Calculated properties

Compound & System & Theory & Remark & Solute binding energy relative to a substitutional site in bulk Cu, negative if bound [eV] \\
\hline
Zn at the Cu Σ11 (332) symmetric tilt GB with [1-10] tilt axis (fcc) & Cu substitutional site, 0.7 Å off the boundary plane, 1 solute/1.20 nm² & r2SCAN & this method missed its lab check & -0.04 \\